Computed values

Ti5Pt intermetallic (C2/m), with the lattice vectors of V5Pt by DFT-PBEsol -> density of electronic states g(E) within roughly 0.2 eV on either side of the Fermi level 1.477 states/eV per atom, G_H 39.26 GPa, VRH Young's modulus 112.2 GPa, VRH Poisson's ratio 0.428, polycrystalline longitudinal sound velocity 5.861 km/s, polycrystalline transverse sound velocity 2.075 km/s